DFT results

Crystal, Space group, Method, 1D u_rms(Cs) at 298 K [Å], 1D u_rms(Ti) at 298 K [Å], 1D u_rms(Cl) at 298 K [Å]
Cs₂TiCl₆ (cesium hexachlorotitanate), Fm3̄m, r2SCAN+rVV10, 0.155, 0.137, 0.154